Calculated properties

Q: What does HISS+SOC give for the (010) face of monoclinic SnK2RbSb3 (Cm, No. 8) (4.3 Å thin film)?
A: The ionization energy is 3.31 eV.

Task: estimate the r2SCAN+rVV10 result for a neutral F interstitial in WMoSe4 (P-6m2) (24-atom cell).
Answer: max. displacement of host atoms 0.356 Å

Q: What does r2SCAN+SOC give for monoclinic TaZrHfSi6 (P2, No. 3)?
A: The density of states within about 0.4 eV of the Fermi energy is 0.260 states/eV per atom.

Q: What does DFT-PBEsol give for an Ag(Cu)[0] center in tetragonal Cu2AgPt9 (P4/mmm, No. 123) (supercell size: 48 atoms, reference: pure elements)?
A: The formation energy E_f is 0.62 eV.

Q: What does DFT-r2SCAN give for the (101) face of tetragonal Al5AgNi4 (P4/mmm, No. 123) (11.3 Å thin film)?
A: The density of states within about 0.2 eV of the Fermi energy is 0.437 states/eV per atom.

Q: What does r2SCANh give for a neutral P vacancy (next to 3 Al and 1 In) in InAlPSb (R3m) (32-atom cell)?
A: The theoretical E_gap (HOMO-LUMO) is 0.000 eV.

Task: estimate the vdW-DF-cx result for tetragonal zirconium germanate (I4_1/a, No. 88).
Answer: theoretical largest eigenvalue gap in the neighborhood of the Fermi level 3.915 eV and theoretical E_gap (HOMO-LUMO) 3.915 eV

Task: estimate the MS-B86bl result for trigonal Co2Y3 (P-3m1, No. 164).
Answer: density of states within about 0.2 eV of the Fermi energy 0.638 states/eV per atom

Q: What does DFT-PBEsol give for the (100) surface of AcHO2 (P21/m) (13.0 Å film)?
A: The CBM depth below vacuum is 1.53 eV.

Task: estimate the DFT (LDA) result for the (110) surface of TiIr8 (I4/mmm) (5.7 Å film).
Answer: density of states within about 0.2 eV of the Fermi energy 1.274 states/eV per atom

Task: estimate the DFT-HSE06 result for a Va(Ga)[0] center (site 4 of 4) in trigonal AlGa4BP6 (P3m1, No. 156) (supercell size: 48 atoms, reference: pure elements) (remark: doubtful: it includes the strain energy of another functional's geometry).
Answer: formation energy E_f 5.10 eV

Q: What does DFT-PBEsol give for a Va(Ti)[0] center in tetragonal CuRhTi (I4mm, No. 107) (supercell of 27 atoms)?
A: The density of states within about 0.4 eV of the Fermi energy is 0.610 states/eV per atom.

Q: What does PET-MAD-S 1.6+D3(BJ) (machine-learned potential) give for rhombohedral Po3Bi2 (R-3m, No. 166)?
A: The volume is 35.9 Å³/atom.

Task: estimate the vdW-DF2 result for a Va(Zr)[0] center in trigonal Pt3Zr2Se10 (P-3m1, No. 164) (supercell of 45 atoms).
Answer: density of states within about 0.4 eV of the Fermi energy 0.321 states/eV per atom

Task: estimate the HLE17 result for monoclinic PtSc6Se5 (C2/m, No. 12).
Answer: density of states within about 0.4 eV of the Fermi energy 0.614 states/eV per atom

Q: What does MACE-MPA-0 (machine-learned potential) give for a Va(Al)[0] center (site 1 of 5) in tetragonal Al7MgBa2 (P-4m2, No. 115) (supercell size: 30 atoms, reference: pure elements)?
A: The formation energy E_f is 1.78 eV.